Compound	Space group	System	Theory	Remark	Binding energy to the step (from its best terrace site to its best step site, positive if it gathers at steps) [eV]	Change in the step energy per length (on moving the Al from the terrace to the step) [meV/Å]	Log10 of the ratio of its best step site's occupancy to its best terrace site's (dilute Boltzmann estimate at 25 °C)	Log10 of the ratio of its best step site's occupancy to its best terrace site's (dilute Boltzmann estimate at 200 °C)	Log10 of the ratio of its best step site's occupancy to its best terrace site's (dilute Boltzmann estimate at 400 °C)
copper	No. 225	Al solute atom at the (100) surface, on unreconstructed stepped (9 -1 1) with 11.4 Å terraces and step edges parallel to [011], one Al every 7.6 Å along the step direction	RPBE on rescaled PBEsol geometries	not checked against measurements	0.10	-13	1.7	1.1	0.8